Simulation summary

We ran r²SCAN on Pt3B2 [R-3c] and found that its E_hull (compound itself excluded from the hull) is 10 meV per atom and its N(E_F) is 0.13 per eV per atom. When Ag1 Au1 Cu2 Dy4 Se6 Sr4 Te6 [Pm, no. 6] is calculated with r²SCAN+rVV10, the E_hull (compound itself excluded from the hull) is 10 meV per atom. When Ni2 O6 Se1 Zn1 [R-3, no. 148] is calculated with r²SCAN+U, the E_hull (compound itself excluded from the hull) is 109 meV per atom. We ran r²SCAN on LaSi2 (lanthanum disilicide) [P6/mmm, no. 191] and found that its E_hull (compound itself excluded from the hull) is 33 meV per atom and its N(E_F) is 0.69 per eV per atom. When WO3 (tungsten trioxide) [P2_1/c, no. 14] is calculated with r²SCAN+U, the E_hull (compound itself excluded from the hull) is -55 meV per atom. We ran r²SCAN on B6 C6 Ca1 Li3 [P-31m, no. 162] and found that its E_hull (compound itself excluded from the hull) is 61 meV per atom and its N(E_F) is 0.19 per eV per atom. We ran r²SCAN+rVV10 on TlCuHfTe3 [P21/m] and found that its E_hull (compound itself excluded from the hull) is -5 meV per atom. When Cs2 Cu1 S1 Te3 V1 [P-1, no. 2] is calculated with r²SCAN, the E_hull (compound itself excluded from the hull) is 12 meV per atom. When Pa1 Ru2 Y2 [Immm, no. 71] is calculated with r²SCAN, the E_hull (compound itself excluded from the hull) is -94 meV per atom and the N(E_F) is 1.01 per eV per atom. We ran r²SCAN on N1 Pt2 Zr4 [Fd-3m, no. 227] and found that its E_hull (compound itself excluded from the hull) is 1 meV per atom and its N(E_F) is 0.20 per eV per atom. We ran r²SCAN+rVV10 on ordered CsW1.5Mo1.5Se1.5S1.5 [P-6, no. 174] and found that its E_hull (compound itself excluded from the hull) is 31 meV per atom. We ran r²SCAN on Cu1 Sc2 Tc1 [Fm-3m, no. 225] and found that its E_hull (compound itself excluded from the hull) is 26 meV per atom and its N(E_F) is 0.48 per eV per atom.